[DFT (r2SCAN)] PtNiCoTa (Pmmm): volume scaling exponent of the magnetic moment = 9.33, bulk modulus −V(∂P/∂V) = 239 GPa
[DFT (r2SCAN)] AuCoSr2N (P4/mmm): volume scaling exponent of the magnetic moment = 1.06, bulk modulus −V(∂P/∂V) = 66.6 GPa